{"compound": "CuAl2", "space_group": "I4/mcm", "system": "Cu on Al's site paired with one Al vacancy", "method": "r2SCAN + transition-state theory with r2SCAN vibrations", "remark": "this method missed its lab check on diffusion in compounds; a lower path may exist", "lg D of the migrating defect in the [001] direction (c axis), D in cm² s⁻¹, 300 °C": -8.1}
{"compound": "V_Zr at the Si-terminated (010) surface of CrB-type ZrSi", "system": "bulk-truncated surface, most stable termination", "method": "RPBE + transition-state theory with r2SCAN vibrations", "remark": "the same calculation in r2SCAN missed its lab check on pure metals' adatoms", "log10 of the surface-defect hopping diffusivity in cm²/s at 300 °C, parallel to [001]": -23.7, "lg(δD) for surface mass transport parallel to [001], δD in cm³/s, T = 100 °C, stoichiometric crystal": -68.6, "lg(δD) for surface mass transport parallel to [001], δD in cm³/s, T = 300 °C, stoichiometric crystal": -47.3, "lg(δD) for surface mass transport parallel to [001], δD in cm³/s, T = 400 °C, stoichiometric crystal": -41.5}
{"compound": "orthorhombic Al₂Ti", "space_group": "Cmmm, No. 65", "system": "Al–Ti vacancy pair, with lattice parameters ordered a < b", "method": "RPBE + transition-state theory with r2SCAN vibrations", "remark": "the same calculation in r2SCAN missed its lab check on diffusion in compounds; a lower path may exist", "log10(D_defect,a / cm² s⁻¹) at 300 °C": -14.0}
{"compound": "the Hf adatom on Hf/Si-terminated C49 HfSi2(001)", "system": "ideal cut", "method": "PBEsol + transition-state theory with r2SCAN vibrations", "remark": "the same calculation in r2SCAN missed its lab check on pure metals' adatoms; its lowest form is Hf on Si's site plus Si adatom; a lower path may exist; uses lower magnetic states in which it wasn't relaxed; this ideal face wouldn't be stable in equilibrium", "log₁₀(D_⊥ / cm² s⁻¹) of the defect at 300 °C, perpendicular to [100]": -29.9, "log10(δD_s / cm³ s⁻¹) at 100 °C across [100], stoichiometric crystal": -80.4, "log10(δD_s / cm³ s⁻¹) at 300 °C across [100], stoichiometric crystal": -55.2, "log10(δD_s / cm³ s⁻¹) at 400 °C across [100], stoichiometric crystal": -48.2}
{"compound": "Si vacancy on Si-terminated fluorite NiSi2(111)", "system": "bulk-truncated surface, most stable termination", "method": "PBEsol + transition-state theory with r2SCAN vibrations", "remark": "the same calculation in r2SCAN missed its lab check on pure metals' adatoms; this ideal face wouldn't be stable in equilibrium", "log10[D_defect (cm²/s)] at T = 300 °C": -11.3}
{"compound": "Cu adatom on the (331) surface of fcc Cu", "system": "bulk-terminated surface", "method": "RPBE + transition-state theory with r2SCAN vibrations", "remark": "the same calculation in r2SCAN missed its lab check", "log10 of the surface-defect hopping diffusivity in cm²/s at 300 °C, parallel to [1̄10]": -5.3, "log10(δD_s / cm³ s⁻¹) at 100 °C along [1̄10]": -18.3, "log10(δD_s / cm³ s⁻¹) at 300 °C along [1̄10]": -15.5, "log10(δD_s / cm³ s⁻¹) at 400 °C along [1̄10]": -14.8}
{"compound": "hexagonal tantalum disilicide", "space_group": "P6₂22, No. 180", "system": "point defect V_{Ta}", "method": "r2SCAN + transition-state theory with r2SCAN vibrations", "remark": "this method missed its lab check on diffusion in compounds; a lower path may exist", "base-10 logarithm of the point-defect diffusivity (cm²/s) at 300 °C for migration within the basal plane": -47.4}
{"compound": "Pd atom adsorbed on the mixed Pd–Si termination of Fe₂P-type Pd₂Si(112̄1)", "system": "surface reconstructed within the as-cleaved cell, lowest-energy structure found", "method": "PBEsol + transition-state theory with r2SCAN vibrations", "remark": "the same calculation in r2SCAN missed its lab check on pure metals' adatoms; the vibrations may not be converged with the k-points; the crystal distorts easily, so it may depend on the cell; may be far off, as the crystal is nearly unstable; the path runs obliquely to this direction", "log₁₀(D_⊥ / cm² s⁻¹) of the defect at 300 °C, perpendicular to [112̄]": -7.1, "log10(δD_s / cm³ s⁻¹) at 100 °C across [112̄], stoichiometric crystal": -30.4, "log10(δD_s / cm³ s⁻¹) at 300 °C across [112̄], stoichiometric crystal": -22.9, "log10(δD_s / cm³ s⁻¹) at 400 °C across [112̄], stoichiometric crystal": -20.7}